When Rh(CH2CHCHCH2)Cp adsorbed on Rh(211) precovered with 7.3 CO per nm² (A = 1.78 nm²) is calculated with rev-vdW-DF2 (remark: this method missed its lab check on clean surfaces), the formation energy (against Rh(CH2CHCHCH2)Cp(g)) is -3.11 eV.
When CH₂OH on CO/Ir(111) at a precoverage of 3.9 CO/nm² (A = 1.03 nm²) is calculated with optB88-vdW//rev-vdW-DF2 (remark: the same calculation in rev-vdW-DF2 missed its lab check on clean surfaces), the formation energy relative to CH₄(g), H₂O(g) and H₂(g) is 0.91 eV and the shift in adsorption energy vs. the clean surface (positive if weaker) is 0.17 eV.
We ran HISS on fluorine interstitial (F_i) in amorphous In-Ga oxide with In:Ga = 1:1 (site where it relaxes to a fluoride ion in the -1 charge state, d(F–In) = 2.18, 2.23, 2.28 Å, E_F = E_C, μ_F = ½E(F₂)) (remark: a learned potential made the glass; not checked against measurements; one site in one model) and found that its defect formation energy, q = -1 is -3.25 eV.
When CH₂N adsorbed on Al/Cu-terminated η2-CuAl(001) (axes b < c < a) is calculated with RPBE//rev-vdW-DF2 (remark: the same calculation in rev-vdW-DF2 missed its lab check), the formation energy relative to CH₄(g), NH₃(g) and H₂(g) is 1.52 eV.